Calculated properties

| Formula | System | Method | Remark | Thermochemical threshold at 0 K [eV] |
|---|---|---|---|---|
| gas-phase dissociative attachment (e + V(NCO)4 → NCO + V(NCO)3⁻) | - | r2SCAN-D4//ωB97X-D3(BJ) | not checked against measurements | 0.97 |
| gas-phase dissociative ionization e⁻ + AlMe2(hmds) → AlMe2⁺ + hmds + 2 e⁻ | hmds: bis(trimethylsilyl)amido | PBE0-D3(BJ)//ωB97X-D3(BJ) | not checked against measurements | 10.89 |
| gas-phase dissociative electron attachment e⁻ + Hf(NHMe)(NMe2)3 → Hf(NHMe)(NMe2)2⁻ + NMe2 | - | PBE0-D3(BJ)//ωB97X-D3(BJ) | not checked against measurements | 3.80 |
| gas-phase dissociative electron attachment e⁻ + Al(CH2tBu)Cl2 → AlCl2 + CH2tBu⁻ | - | CCSD(T)//ωB97X-D3(BJ) | not checked against measurements | 3.31 |
| gas-phase dissociative electron attachment e⁻ + ScCp2(SiH3) → ScCp(SiH3)⁻ + Cp | - | B2GP-PLYP-D3(BJ)//ωB97X-D3(BJ) | not checked against measurements; a ground state's spin is unsure | 4.11 |
| gas-phase ion-pair formation e⁻ + Pt(CO)2(NCMe) → Pt(CO)2⁻ + MeCN⁺ + e⁻ | NCMe: acetonitrile | PBE0-D3(BJ)//ωB97X-D3(BJ) | not checked against measurements | 11.27 |
| the gas-phase ion-pair formation e⁻ + MnCp(CO)(SMe2) → MnCp(SMe2)⁻ (as loosely held pieces) + CO⁺ + e⁻ | - | ωB97M-V//ωB97X-D3(BJ) | not checked against measurements | 14.54 |
| gas-phase dissociative ionization e⁻ + Sc(NH2)(OEt)2 → Sc(NH2)(OEt) + OEt⁺ (rearranged) + 2 e⁻ | - | CCSD(T)//ωB97X-D3(BJ) | not checked against measurements | 11.50 |
| gas-phase dissociative ionization e⁻ + W(C2Me2)(CO)5 → W(C2Me2)(CO)4⁺ + CO + 2 e⁻ | C2Me2: 2-butyne | B2GP-PLYP-D3(BJ)//ωB97X-D3(BJ) | not checked against measurements | 8.35 |
| dissociative attachment of a free electron to TiCl3(O2CH) (gas phase, products TiCl2(O2CH)⁻ and Cl) | - | CCSD(T)//ωB97X-D3(BJ) | not checked against measurements; a large triples correction | 1.92 |
| the gas-phase dissociative ionization e⁻ + ScCp2(SiH3) → ScCp(SiH3)⁺ + Cp + 2 e⁻ | - | B2GP-PLYP-D3(BJ)//ωB97X-D3(BJ) | not checked against measurements | 10.69 |
| gas-phase dissociative attachment (e + Ru(CO)3(OH2) → CO + Ru(CO)2(OH2)⁻) | - | CCSD(T)//ωB97X-D3(BJ) | not checked against measurements; some of this molecule's thresholds have a large triples correction | 0.63 |
| gas-phase ion-pair formation e⁻ + MoCl3(NMe2) → MoCl2(NMe2)⁺ + Cl⁻ + e⁻ | - | CCSD(T)//ωB97X-D3(BJ) | not checked against measurements | 7.52 |
| gas-phase dissociative ionization e⁻ + MnCp(CO)(PF3) → MnCp(CO) + PF3⁺ + 2 e⁻ | - | ωB97M-V//ωB97X-D3(BJ) | not checked against measurements; a ground state's spin is unsure | 12.25 |
| gas-phase dissociative electron attachment e⁻ + Al(OH)(Me-amd)2 → Al(Me-amd)2 + OH⁻ | Me-amd: N,N'-dimethylacetamidinato | PBE0-D3(BJ)//ωB97X-D3(BJ) | not checked against measurements | 3.84 |
| gas-phase dissociative ionization e⁻ + SbPhCl2 → SbPhCl + Cl⁺ + 2 e⁻ | - | CCSD(T)//ωB97X-D3(BJ) | not checked against measurements | 16.26 |
| gas-phase dissociative ionization e⁻ + BCl2(SMe) → BCl2 + SMe⁺ (rearranged) + 2 e⁻ | - | ωB97M-V//ωB97X-D3(BJ) | not checked against measurements | 12.35 |
| gas-phase ion-pair formation e⁻ + GeMe(NMe2) → GeMe⁻ + NMe2⁺ (rearranged) + e⁻ | - | PBE0-D3(BJ)//ωB97X-D3(BJ) | not checked against measurements | 8.22 |
| the gas-phase ion-pair formation e⁻ + ScCl2(OSiMe3) → ScCl(OSiMe3)⁺ (rearranged) + Cl⁻ + e⁻ | - | PBE0-D3(BJ)//ωB97X-D3(BJ) | not checked against measurements | 7.70 |
| gas-phase dissociative electron attachment e⁻ + AsMe2(OiPr) → AsMe(OiPr)⁻ + CH3 | - | B2GP-PLYP-D3(BJ)//ωB97X-D3(BJ) | not checked against measurements | 1.91 |
| gas-phase dissociative ionization e⁻ + SiEt3Cl → SiEt3 + Cl⁺ + 2 e⁻ | - | CCSD(T)//ωB97X-D3(BJ) | not checked against measurements | 17.96 |
| gas-phase ion-pair formation e⁻ + Sc(NH2)(NEtMe)2 → Sc(NH2)(NEtMe)⁻ + NEtMe⁺ (rearranged) + e⁻ | - | r2SCAN-D4//ωB97X-D3(BJ) | not checked against measurements | 8.44 |
| gas-phase dissociative ionization e⁻ + Mg(NMe2) → Mg + NMe2⁺ (rearranged) + 2 e⁻ | - | r2SCAN-D4//ωB97X-D3(BJ) | not checked against measurements | 7.33 |
| electron-impact dissociative ionization of gaseous Sb(tBu)Cl2 to SbCl2⁺ and neutral tBu, with 2 electrons leaving | - | ωB97M-V//ωB97X-D3(BJ) | not checked against measurements | 10.58 |
| gas-phase dissociative electron attachment e⁻ + VEt3(OH) → VEt2(OH)⁻ (rearranged) + C2H5 | - | PBE0-D3(BJ)//ωB97X-D3(BJ) | not checked against measurements | 1.12 |
| gas-phase dissociative electron attachment e⁻ + MnCp(CO)2(N2) → Mn(CO)2(N2) + Cp⁻ | - | r2SCAN-D4//ωB97X-D3(BJ) | not checked against measurements; the double hybrid and the other functionals disagree | 2.72 |
| gas-phase dissociative ionization e⁻ + MnCp(CO)2(NH3) → Mn(CO)2(NH3)⁺ + Cp + 2 e⁻ | - | ωB97M-V//ωB97X-D3(BJ) | not checked against measurements | 9.18 |
| gas-phase ion-pair formation e⁻ + SiEt(NMe2) → SiEt⁻ + NMe2⁺ (rearranged) + e⁻ | - | CCSD(T)//ωB97X-D3(BJ) | not checked against measurements | 8.89 |
| gas-phase dissociative ionization e⁻ + IrCp(CO)(thf) → Ir(CO)(thf)⁺ + Cp + 2 e⁻ | thf: tetrahydrofuran | PBE0-D3(BJ)//ωB97X-D3(BJ) | not checked against measurements | 10.03 |
| gas-phase dissociative electron attachment e⁻ + Ir(iPr-amd)(C2H4) → Ir(C2H4) + iPr-amd⁻ | iPr-amd: N,N'-diisopropylacetamidinato | ωB97M-V//ωB97X-D3(BJ) | not checked against measurements | 1.84 |
| gas-phase dissociative ionization e⁻ + Pt(MeCp)HMe2 → Pt(MeCp)HMe + CH3⁺ + 2 e⁻ | - | PBE0-D3(BJ)//ωB97X-D3(BJ) | not checked against measurements | 12.28 |
| the gas-phase dissociative electron attachment e⁻ + Co(acac)(C4H6) → Co(acac)⁻ + 1,3-C4H6 | acac: acetylacetonato, ligand: butadiene | r2SCAN-D4//ωB97X-D3(BJ) | not checked against measurements | 1.83 |